Simulation summary

When the reaction Si-C + H2 → Si-H + H-C of one molecule with one Si-C bond in hydrogenated amorphous silicon carbonitride (SiCN:H) with 39% H (modelled as Si36N22C28H54) (at one 1.89 Å bond picked for a low product, with the attacked Si bonded to 1 H, 1 N and 2 C, and the leaving C to 1 H and 3 Si at angles of 90°, 110° and 146° to the bond) is calculated with PBE0-D3(BJ) on r²SCAN+rVV10 geometries (remark: not checked against measurements; the glass is a bond-switching model), the energy of the pre-reaction complex relative to the gas-phase molecule and the bare glass is -0.13 eV.
We ran rev-vdW-DF2 on r²SCAN+rVV10 geometries on the reaction Si-O + HCl → Si-Cl + H-O of one molecule with one Si-O bond in carbon-doped oxide (SiCOH) with two CH3 for every three Si (amorphous Si₂₇C₁₈O₄₅H₅₄ model) (at one 1.64 Å bond picked for a low product, with the attacked Si bonded to 3 O and 1 C, and the leaving O to 2 Si at an angle of 140° to the bond) (remark: not checked against measurements; the glass is a bond-switching model) and found that its energy of the pre-reaction complex relative to the gas-phase molecule and the bare glass is -0.15 eV.